formula & system & method & remark & result \\
\hline
amorphous In2O3 & In atom (bonded to 6 O; 3.00 Å from the defect) at interstitial H (charge -1; as a hydroxyl; nearest metals In at 2.5 Å, In at 2.6 Å, In at 2.7 Å, In at 2.9 Å and In at 3.0 Å) & r2SCAN meta-GGA & such values missed their lab check, which had only other elements; a learned potential made the glass; it may ionize in a larger cell; metals trap two of the electrons, and in HSE06 such forms are almost never as stable as charge +1 & C_Q(¹¹⁵In) 193 MHz; asymmetry parameter of the nuclear quadrupole interaction 0.74 \\
amorphous indium gallium zinc oxide with an atomic ratio of In:Ga:Zn = 10:1:1 & In atom (bonded to 5 O; 3.56 Å from the defect) at an O vacancy holding one H (charge +1; as H on metal; the missing O was bonded to 3 In and 1 Ga; nearest metals Ga at 1.9 Å, In at 2.3 Å, In at 2.5 Å, In at 2.8 Å and In at 3.5 Å) & HSE06 on r2SCAN geometries & such values missed their lab check, which had only other elements; a learned potential made the glass & C_Q(¹¹⁵In) -178 MHz \\